Calculations on an In atom (bonded to 6 O; 2.74 Å from the defect) at interstitial H (charge -1; as a hydroxyl; nearest metals In at 2.6 Å, Zn at 2.6 Å, Ga at 2.7 Å, In at 2.7 Å and In at 2.7 Å) in InGaZnO₄ in the amorphous phase with r²SCAN (remark: not checked against measurements; a learned potential made the glass; metals trap two of the electrons, and in HSE06 such forms are almost never as stable as charge +1; without the cell's charged background, about 0.2 eV higher per unit of positive charge; with the core hole its sign may differ) yield an initial-state indium 1s core-electron binding energy minus its mean value in the film without defects of -0.11 eV and a defect-induced initial-state shift in the In 1s binding energy of the same atom of 0.18 eV.